Simulation summary

We ran optB88-vdW//rev-vdW-DF2 on the reaction CCCHCHCCO* → CCHCHCC* + CO* on Mo(111) (remark: not checked against measurements) and found that its energy of reaction with all species adsorbed separately is 0.50 eV.
When the reaction Si(CH3)2(N(C(CH3)(NCH3))(CH3))* → Si(CH3)(N(C(CH3)(NCH3))(CH3))* + CH3* on Ru(0001) is calculated with optB88-vdW//rev-vdW-DF2 (remark: not checked against measurements), the energy of reaction with all species adsorbed separately is -0.34 eV.